DFT-PBEsol predicts that an interstitial H solute at the symmetric Σ5 (210) grain boundary with tilt axis [001] in CsCl-structure NiAl (1.36 solute atoms per nm²) (remark: not checked against measurements) has a segregation energy from the same sort of site in bulk NiAl (negative if bound) (most stable site) of -0.66 eV.